Relaxed structures from a DFT study of Na on Al's site at the threading screw (c-type) dislocation in AlN (P63mc)

They can include metastable forms and reference structures, such as a clean host or a free molecule. Learned potentials proposed many of the starting structures, and made any amorphous part.

The defect in the dipole's cell (Al335N336Na, charge -2), relaxed in r2SCAN:
672
Lattice="17.0646 -18.8737 2.4891 20.2065 18.8737 -2.4891 0 0 9.9566" pbc="T T T"
N 26.632 11.655 -1.402
N 17.369 11.692 -1.337
N 15.824 14.369 -1.336
N 20.455 11.694 -1.2
N 23.549 11.682 -1.22
N 18.904 14.413 -1.096
Al 14.231 9.898 -1.038
N 22.006 14.399 -1.031
Al 26.669 9.864 -0.857
Al 15.798 7.226 -0.844
Al 17.347 9.896 -0.776
Al 15.788 12.571 -0.846
N 20.452 17.107 -0.779
Al 18.892 7.191 -0.658
Al 25.115 7.174 -0.732
Al 20.45 9.887 -0.652
Al 23.561 9.879 -0.679
Al 25.121 12.57 -0.655
Al 17.333 4.498 -0.585
Al 22.003 7.184 -0.619
Al 18.897 12.59 -0.624
Al 22.01 12.58 -0.562
Al 20.441 4.492 -0.477
Al 23.564 4.483 -0.514
Al 17.332 15.282 -0.521
Al 20.457 15.276 -0.378
Al 22 1.801 -0.231
N 34.401 1.812 -0.222
N 4.923 4.511 -0.082
Al 1.823 0.879 0.118
Al 4.927 0.876 0.138
N 31.246 1.841 0.113
N 7.992 4.626 0.136
Al 35.981 0.877 0.158
N 9.357 2.104 0.178
N 32.831 4.496 0.245
Al 26.589 -0.928 0.285
Al 7.988 0.944 0.313
Al 32.823 0.932 0.319
N 9.598 7.231 0.398
Al 25.081 -3.594 0.508
Al 6.475 3.597 0.516
N 11.159 9.913 0.53
N 29.795 -4.516 0.639
Al 11.021 1.211 0.551
N 11.163 4.539 0.574
Al 29.675 -1.238 0.691
N 29.722 4.477 0.736
N 12.715 7.224 0.739
Al 12.645 -3.546 0.764
Al 7.989 6.358 0.817
Al 26.615 -6.315 0.869
Al 28.124 -3.725 0.909
N 12.813 1.898 0.942
Al 9.493 3.752 0.914
N 28.19 7.168 0.902
N 14.263 9.914 0.863
N 31.414 -1.88 0.977
Al 31.328 3.51 0.964
N 26.631 9.853 1.042
N 7.949 -4.52 1.075
N 14.265 4.537 1.053
N 15.815 7.214 1.056
N 17.362 9.905 1.124
N 15.816 12.608 1.053
Al 11.122 -6.286 1.166
N 26.621 4.473 1.156
Al 11.125 6.317 1.153
N 18.898 7.184 1.243
N 25.082 7.171 1.165
N 20.45 9.893 1.249
N 23.542 9.885 1.222
N 25.092 12.583 1.248
Al 9.572 -9.002 1.332
Al 29.743 -6.288 1.257
N 28.186 1.738 1.304
N 17.338 4.473 1.315
Al 29.783 6.266 1.312
N 21.992 7.178 1.283
Al 12.677 9.008 1.301
N 18.91 12.607 1.277
N 22.001 12.596 1.339
N 4.895 -4.488 1.376
N 20.436 4.471 1.425
N 23.538 4.468 1.389
N 17.369 15.316 1.379
Al 31.301 -3.6 1.543
N 15.749 1.738 1.51
Al 12.665 3.624 1.492
Al 14.228 6.327 1.543
Al 28.223 8.967 1.483
Al 14.227 11.699 1.456
N 20.463 15.301 1.522
Al 8.008 -6.318 1.562
Al 9.516 -3.642 1.562
N 6.387 -1.775 1.582
N 9.364 -1.798 1.558
N 34.386 -1.738 1.623
N 18.866 1.766 1.64
N 25.064 1.767 1.592
Al 28.206 3.603 1.611
Al 15.784 9.006 1.605
N 3.347 -1.773 1.702
N 21.975 1.768 1.671
Al 26.661 6.287 1.66
Al 25.104 8.971 1.732
Al 26.654 11.635 1.683
Al 17.342 11.689 1.742
Al 15.79 14.374 1.731
Al 17.325 6.291 1.792
Al 18.889 8.987 1.794
Al 21.998 8.984 1.84
Al 6.47 -3.61 1.946
N 17.294 -0.937 1.945
Al 15.751 3.588 1.865
Al 20.436 6.288 1.906
Al 23.548 6.286 1.868
Al 20.449 11.684 1.876
Al 23.559 11.677 1.857
N 14.085 -1.016 2.027
N 20.414 -0.925 1.959
N 23.514 -0.932 2.002
N 1.811 0.922 2.019
N 4.924 0.926 2.046
Al 25.099 3.602 1.978
Al 18.899 14.381 1.982
Al 22.014 14.374 2.046
Al 3.365 -3.605 2.101
N 26.555 -0.95 2.14
Al 14.11 0.904 2.098
N 35.961 0.932 2.054
Al 18.866 3.595 2.051
Al 21.982 3.596 2.085
N 18.865 -3.616 2.234
Al 32.767 -0.929 2.232
Al 10.591 -0.517 2.211
N 8.015 0.953 2.188
N 32.773 0.984 2.233
N 15.748 -3.639 2.343
N 21.98 -3.613 2.262
Al 7.844 -0.89 2.304
Al 29.312 0.789 2.325
Al 17.287 0.904 2.291
Al 20.409 0.908 2.348
Al 26.536 0.887 2.284
Al 20.469 17.067 2.297
N 15.754 -14.382 2.449
N 18.877 -14.381 2.354
N 20.425 -6.296 2.428
N 25.094 -3.624 2.412
Al 1.809 -0.914 2.403
Al 4.896 -0.919 2.389
N 29.529 -0.92 2.445
Al 35.96 -0.909 2.382
Al 23.512 0.906 2.354
N 6.481 3.627 2.421
N 17.318 -11.697 2.527
N 20.428 -11.68 2.497
N 18.873 -8.995 2.519
N 17.316 -6.311 2.476
N 23.54 -6.298 2.524
N 23.522 -11.634 2.615
N 15.766 -9.018 2.632
N 21.977 -8.973 2.552
Al 18.849 -1.783 2.634
N 14.201 -11.696 2.708
N 25.098 -8.979 2.727
N 14.208 -6.361 2.671
N 12.63 -3.719 2.667
Al 15.721 -1.781 2.669
Al 21.957 -1.782 2.665
N 11.128 1.154 2.718
Al 3.376 1.778 2.707
N 8.025 6.354 2.716
N 26.649 -6.313 2.767
N 28.196 -3.692 2.757
Al 25.034 -1.791 2.789
Al 6.482 1.786 2.821
Al 34.413 1.765 2.819
N 9.562 3.734 2.792
Al 17.33 -15.301 2.9
Al 20.438 -15.3 2.881
N 12.644 -9.019 2.89
Al 17.314 -4.484 2.94
Al 20.416 -4.477 2.896
N 31.292 3.648 2.872
Al 18.883 -12.602 3.048
N 11.077 -11.699 3.02
Al 23.521 -4.482 2.986
Al 4.919 4.484 2.994
Al 14.223 -15.298 3.073
Al 21.978 -12.586 3.095
Al 17.334 -9.904 3.149
Al 20.427 -9.888 3.111
Al 18.875 -7.186 3.062
Al 21.97 -7.173 3.091
N 11.086 -6.344 3.064
Al 14.228 -4.546 3.14
Al 28.111 -1.843 3.058
N 11.163 6.32 3.054
Al 15.78 -12.604 3.153
Al 23.516 -9.861 3.224
N 9.532 -9.014 3.23
Al 15.784 -7.213 3.183
N 29.789 -6.257 3.157
Al 12.685 -1.972 3.213
Al 9.576 1.91 3.197
Al 7.981 4.548 3.245
N 29.737 6.277 3.213
N 12.713 8.999 3.201
Al 14.231 -9.905 3.332
Al 25.071 -7.185 3.265
Al 26.614 -4.508 3.257
Al 32.9 4.518 3.293
Al 12.673 -12.599 3.403
N 9.434 -3.81 3.428
Al 31.395 1.923 3.449
N 12.699 3.579 3.39
N 14.258 6.298 3.437
N 28.191 8.967 3.384
N 14.265 11.694 3.353
Al 26.636 -9.861 3.466
Al 12.679 -7.22 3.468
N 7.947 -6.364 3.462
N 31.353 -3.5 3.474
N 28.084 3.683 3.498
Al 9.57 7.212 3.47
N 15.81 8.993 3.504
Al 11.123 -9.909 3.637
Al 28.191 -7.168 3.567
N 26.612 6.31 3.562
N 25.079 8.978 3.633
Al 11.126 9.906 3.608
N 26.632 11.65 3.583
N 17.368 11.687 3.641
N 15.837 14.374 3.624
Al 11.11 -4.553 3.654
Al 29.728 -4.458 3.724
N 10.983 -1.361 3.725
Al 11.108 4.529 3.666
N 17.348 6.274 3.692
N 18.905 8.98 3.694
N 21.996 8.981 3.741
Al 9.568 -7.22 3.844
N 15.793 3.56 3.758
Al 29.755 4.492 3.791
N 20.443 6.274 3.806
N 23.532 6.272 3.771
Al 12.671 7.208 3.827
N 20.457 11.692 3.778
N 23.55 11.691 3.758
N 6.434 -3.585 3.854
N 18.885 3.573 3.949
N 25.069 3.575 3.887
Al 14.227 9.9 3.94
N 18.918 14.402 3.883
N 22.018 14.402 3.948
N 3.347 -3.58 4.002
N 14.158 0.836 4.006
N 29.634 1.332 3.967
N 21.979 3.573 3.985
Al 28.22 7.188 3.974
Al 9.322 -2.07 4.137
N 7.901 -0.86 4.144
N 32.891 -0.833 4.146
Al 12.461 1.76 4.09
Al 14.207 4.499 4.098
Al 15.776 7.2 4.131
Al 26.663 9.864 4.126
Al 15.791 12.575 4.129
Al 7.97 -4.62 4.197
N 17.311 0.872 4.186
N 20.421 0.881 4.248
N 26.562 0.882 4.155
Al 25.092 7.204 4.248
Al 17.339 9.888 4.201
N 20.487 17.107 4.198
N 1.813 -0.882 4.303
N 4.896 -0.888 4.293
N 35.992 -0.869 4.275
N 23.512 0.879 4.255
Al 26.617 4.569 4.256
Al 18.88 7.187 4.319
Al 20.445 9.887 4.326
Al 23.554 9.89 4.3
Al 25.126 12.577 4.323
Al 27.973 2.026 4.361
Al 17.304 4.488 4.39
Al 21.99 7.19 4.361
Al 18.899 12.584 4.357
Al 22.012 12.583 4.418
Al 4.917 -4.507 4.452
Al 31.438 -1.884 4.456
N 18.892 -1.816 4.532
Al 15.689 1.788 4.549
Al 20.423 4.494 4.501
Al 23.533 4.499 4.467
Al 17.353 15.275 4.456
N 15.826 -1.846 4.559
N 21.987 -1.81 4.566
N 3.39 1.808 4.607
Al 20.469 15.275 4.601
Al 6.466 -1.817 4.738
N 25.079 -1.811 4.687
Al 34.426 -1.8 4.672
N 6.521 1.815 4.72
Al 18.846 1.803 4.713
Al 25.055 1.812 4.704
N 34.468 1.831 4.713
N 17.321 -15.266 4.8
N 20.435 -15.264 4.782
N 17.332 -4.519 4.839
N 20.437 -4.5 4.797
Al 3.367 -1.815 4.792
Al 21.963 1.808 4.752
N 18.882 -12.583 4.949
N 23.552 -4.499 4.888
N 28.131 -1.924 4.877
N 4.94 4.503 4.897
N 14.202 -15.261 4.968
N 21.99 -12.568 4.997
N 17.332 -9.907 5.049
N 20.436 -9.884 5.013
N 18.884 -7.2 4.963
N 21.992 -7.182 4.992
N 14.276 -4.65 5.034
N 12.954 -2.14 5.03
Al 17.337 -0.889 5.021
Al 20.425 -0.884 5.039
N 15.766 -12.586 5.053
N 23.541 -9.861 5.123
N 15.79 -7.248 5.082
Al 14.304 -0.956 5.139
Al 23.521 -0.878 5.093
Al 1.84 0.88 5.097
Al 4.951 0.876 5.118
Al 36.02 0.882 5.13
N 9.665 1.874 5.086
N 8.037 4.55 5.132
Al 17.329 -17.097 5.205
N 14.213 -9.9 5.232
N 25.105 -7.193 5.164
N 26.658 -4.533 5.15
Al 26.657 -0.922 5.179
N 32.906 4.587 5.191
N 12.652 -12.562 5.297
Al 18.876 -3.58 5.314
Al 21.98 -3.577 5.339
Al 8.106 0.882 5.268
Al 32.998 0.924 5.338
N 31.563 2.035 5.302
Al 18.886 -14.4 5.432
N 26.668 -9.864 5.366
N 12.652 -7.238 5.371
Al 15.778 -3.602 5.415
N 9.605 7.221 5.369
Al 15.782 -14.402 5.528
N 11.091 -9.912 5.538
N 28.234 -7.182 5.465
Al 20.427 -6.275 5.507
N 11.11 -4.559 5.538
Al 25.083 -3.579 5.492
Al 11.245 -1.479 5.541
Al 6.488 3.579 5.509
N 11.157 9.908 5.507
Al 17.338 -11.703 5.605
Al 20.431 -11.688 5.574
Al 18.882 -8.988 5.597
Al 21.974 -8.97 5.633
Al 17.333 -6.291 5.55
Al 23.531 -6.274 5.606
N 29.804 -4.474 5.619
N 11.179 4.541 5.557
Al 23.515 -11.658 5.7
Al 15.795 -9.013 5.713
N 9.537 -7.225 5.746
N 29.745 4.489 5.691
N 12.712 7.218 5.725
Al 14.238 -11.689 5.783
Al 25.08 -8.976 5.808
Al 14.263 -6.363 5.768
Al 26.631 -6.29 5.846
Al 12.796 -3.79 5.805
Al 28.158 -3.55 5.811
Al 29.896 1.409 5.835
Al 9.569 3.594 5.833
Al 8.015 6.316 5.79
N 14.262 9.911 5.84
N 28.191 7.184 5.877
Al 12.679 -9.01 5.97
N 9.446 -1.976 5.977
N 12.732 1.821 6.045
Al 31.445 3.738 5.991
N 14.29 4.525 5.982
N 15.817 7.212 6.028
N 26.641 9.877 6.025
N 15.824 12.598 6.03
Al 11.126 -11.695 6.104
Al 11.134 -6.316 6.15
N 7.957 -4.575 6.082
Al 11.12 6.308 6.149
N 25.084 7.187 6.149
N 17.365 9.901 6.101
Al 29.737 -6.261 6.223
N 28.138 1.896 6.2
N 26.631 4.511 6.163
N 18.902 7.186 6.22
N 20.454 9.894 6.228
N 23.545 9.893 6.201
N 25.102 12.597 6.223
Al 9.574 -9.004 6.309
N 31.486 -1.806 6.279
Na 29.455 -1.012 6.339
N 17.345 4.481 6.292
Al 29.784 6.288 6.28
N 21.996 7.18 6.262
Al 12.677 9.005 6.28
N 18.914 12.605 6.258
N 22.007 12.599 6.318
N 4.911 -4.476 6.353
Al 12.697 3.646 6.42
N 20.444 4.472 6.403
N 23.546 4.465 6.368
Al 14.229 11.696 6.428
N 17.371 15.311 6.361
Al 9.558 -3.683 6.525
N 15.797 1.775 6.453
Al 14.235 6.314 6.505
Al 28.229 8.984 6.463
N 20.47 15.301 6.5
Al 8.014 -6.348 6.572
Al 31.32 -3.612 6.574
N 6.538 -1.757 6.636
N 34.486 -1.761 6.566
N 25.126 1.749 6.603
N 18.886 1.769 6.615
Al 15.785 9.003 6.58
N 3.391 -1.772 6.691
N 21.999 1.766 6.655
Al 28.218 3.668 6.657
Al 26.663 6.316 6.657
Al 25.111 8.988 6.714
Al 17.345 11.685 6.719
Al 26.678 11.675 6.659
Al 15.798 14.36 6.723
Al 15.765 3.603 6.846
Al 17.329 6.296 6.77
Al 23.553 6.287 6.849
Al 18.893 8.988 6.772
Al 22.003 8.986 6.818
Al 23.569 11.686 6.835
Al 6.505 -3.614 6.94
N 17.355 -0.936 6.925
N 20.448 -0.924 6.94
Al 11.396 0.93 6.868
Al 20.44 6.289 6.885
Al 20.454 11.686 6.855
N 14.336 -0.954 6.994
N 23.565 -0.924 6.991
N 1.833 0.922 6.997
N 4.952 0.925 7.013
N 35.997 0.931 7.033
Al 18.875 3.597 7.027
Al 25.114 3.599 6.961
Al 18.903 14.383 6.957
Al 22.024 14.378 7.024
N 17.346 -17.063 7.104
Al 3.382 -3.603 7.087
N 26.761 -0.945 7.109
Al 14.276 0.88 7.089
Al 21.992 3.596 7.067
N 18.883 -3.616 7.215
N 21.997 -3.609 7.24
Al 32.95 -0.914 7.215
N 11.44 -0.788 7.162
N 8.133 0.933 7.178
N 32.931 0.934 7.19
N 18.889 -14.378 7.333
N 15.772 -3.635 7.321
Al 8.261 -1.01 7.283
Al 17.317 0.906 7.264
Al 20.431 0.909 7.328
Al 23.558 0.913 7.342
Al 26.732 0.934 7.252
Al 20.484 17.066 7.277
N 15.776 -14.372 7.428
N 20.434 -6.297 7.407
N 25.118 -3.602 7.389
Al 1.844 -0.913 7.383
Al 4.982 -0.919 7.361
Al 36.006 -0.911 7.371
N 6.495 3.613 7.406
N 17.328 -11.69 7.506
N 20.438 -11.681 7.476
N 18.879 -8.994 7.498
N 21.987 -8.977 7.532
N 17.325 -6.312 7.452
N 23.551 -6.289 7.505
N 23.541 -11.655 7.597
N 15.773 -9.004 7.613
Al 18.884 -1.783 7.618
Al 21.992 -1.78 7.644
N 14.222 -11.664 7.684
N 25.105 -8.976 7.706
N 14.218 -6.335 7.667
N 26.669 -6.293 7.74
N 12.674 -3.686 7.654
N 28.25 -3.565 7.734
Al 15.803 -1.789 7.691
Al 25.126 -1.76 7.731
Al 3.398 1.773 7.684
N 9.573 3.752 7.714
N 8.027 6.366 7.683
Al 6.523 1.749 7.764
Al 34.454 1.765 7.833
N 31.302 3.589 7.848
Al 17.345 -15.297 7.88
Al 20.448 -15.3 7.861
N 12.647 -9 7.871
Al 17.327 -4.488 7.914
Al 20.43 -4.477 7.875
Al 12.71 -1.803 7.907
Al 14.248 -15.282 8.044
Al 18.89 -12.599 8.028
N 11.092 -11.682 8.007
Al 18.882 -7.186 8.04
N 11.091 -6.294 8.049
Al 23.541 -4.469 7.965
N 29.764 0.708 7.961
Al 4.928 4.476 7.974
N 11.162 6.322 8.046
Al 15.79 -12.593 8.13
Al 21.987 -12.592 8.077
Al 17.338 -9.898 8.129
Al 20.433 -9.888 8.09
Al 21.98 -7.173 8.069
N 29.777 -6.267 8.126
Al 23.527 -9.871 8.201
N 9.537 -8.99 8.21
Al 15.791 -7.201 8.169
Al 25.084 -7.176 8.238
Al 14.237 -4.51 8.16
Al 26.648 -4.478 8.196
Al 31.373 1.733 8.229
Al 7.991 4.566 8.193
N 29.742 6.244 8.182
N 12.715 9.003 8.179
Al 14.238 -9.882 8.314
Al 28.153 -1.8 8.287
Al 9.49 2.012 8.297
N 12.83 3.762 8.3
Al 32.898 4.47 8.312
N 14.269 11.686 8.327
Al 12.71 -12.547 8.391
Al 26.637 -9.87 8.444
Al 12.676 -7.193 8.447
N 9.533 -3.576 8.386
N 31.364 -3.61 8.448
N 14.295 6.346 8.406
N 28.194 8.953 8.363
Al 28.189 -7.174 8.546
N 7.983 -6.299 8.463
N 28.22 3.499 8.548
Al 9.57 7.211 8.453
N 15.822 9.008 8.481
Al 11.126 -9.889 8.618
Al 11.12 -4.459 8.637
N 11.23 1.505 8.557
Al 11.141 4.505 8.628
N 26.648 6.25 8.552
N 25.091 8.961 8.612
Al 11.124 9.9 8.587
Al 29.744 -4.486 8.705
N 29.796 -0.723 8.664
N 17.362 6.283 8.673
N 23.546 6.26 8.747
N 18.91 8.983 8.673
N 22 8.976 8.719
Al 9.583 -7.189 8.832
N 6.46 -3.565 8.83
N 15.82 3.58 8.756
Al 29.811 4.462 8.803
N 20.453 6.272 8.785
Al 12.68 7.212 8.796
N 14.302 0.87 8.947
N 25.103 3.55 8.853
N 18.904 3.572 8.927
N 3.364 -3.577 8.985
N 22 3.569 8.965
Al 28.233 7.168 8.961
Al 8.078 -4.478 9.137
Al 31.465 -1.84 9.085
N 32.98 -0.834 9.087
Al 12.885 2.049 9.078
Al 14.274 4.59 9.11
N 8.162 -0.831 9.222
N 26.731 0.837 9.162
N 17.349 0.874 9.165
N 20.447 0.879 9.227
N 23.567 0.875 9.236
Al 26.69 4.465 9.227
N 1.832 -0.884 9.281
N 4.957 -0.876 9.251
N 36.004 -0.878 9.271
Al 28.429 1.691 9.296
Al 4.946 -4.494 9.43
N 18.864 -1.812 9.518
N 21.982 -1.81 9.542
Al 6.578 -1.795 9.641
N 15.727 -1.82 9.594
N 25.089 -1.825 9.63
N 3.37 1.806 9.585
Al 15.766 1.794 9.566
Al 25.16 1.788 9.646
Al 34.427 -1.797 9.675
N 6.456 1.831 9.666
Al 18.876 1.802 9.694
N 17.329 -15.265 9.78
N 20.443 -15.267 9.761
N 17.305 -4.509 9.817
N 20.427 -4.497 9.775
N 12.547 -1.914 9.764
Al 3.408 -1.806 9.754
Al 9.935 -1.287 9.779
N 14.211 -15.269 9.944
N 18.881 -12.581 9.928
N 18.873 -7.195 9.942
N 23.545 -4.5 9.865
N 15.765 -12.583 10.03
N 21.991 -12.573 9.977
N 17.322 -9.897 10.029
N 20.432 -9.883 9.991
N 21.985 -7.181 9.968
Al 17.291 -0.885 10.007
Al 20.415 -0.886 10.015
N 23.536 -9.861 10.098
N 15.762 -7.215 10.066
N 25.096 -7.202 10.137
N 26.639 -4.568 10.093
N 14.181 -4.54 10.051
N 28.081 -2.024 10.102
Al 14.082 -0.95 10.065
Al 23.525 -0.888 10.057
Al 17.349 -17.096 10.186
N 14.203 -9.9 10.214
N 12.652 -12.595 10.291
N 26.666 -9.866 10.344
N 12.631 -7.218 10.345
Al 18.861 -3.579 10.291
Al 21.973 -3.578 10.318
Al 18.891 -14.399 10.41
N 28.228 -7.189 10.448
Al 15.749 -3.587 10.404
Al 15.784 -14.4 10.504
N 11.088 -9.915 10.516
Al 17.32 -6.282 10.533
Al 20.421 -6.273 10.484
N 11.03 -4.51 10.545
Al 17.334 -11.698 10.584
Al 20.431 -11.689 10.552
Al 18.877 -8.985 10.576
Al 21.97 -8.969 10.609
Al 23.525 -6.278 10.58
Al 23.514 -11.656 10.673
Al 15.781 -8.997 10.692
N 9.532 -7.218 10.73
Al 14.219 -6.303 10.737
Al 14.234 -11.696 10.768
Al 25.074 -8.982 10.784
Al 12.672 -8.998 10.948
Al 11.125 -11.704 11.08
N 17.321 -17.068 12.087
